Calculated properties

Within MACE-MPA-0 (machine-learned potential), RbK2TlBr4 (space group P2/m) (+1.2% biaxial strain in the (001) plane) is found to have an E_strain of 0.471 meV per atom and an average in-plane normal stress (+ tensile, − compressive) of 0.156 GPa.
Mg2Nb2Ti (space group I4/mmm) was studied in HSE06 (remark: without LO-TO splitting), where its ω_max(Γ) equals 253 1/cm.